Simulation summary

GeTi2 (#140); r²SCAN+SOC; E_f -0.62 eV per atom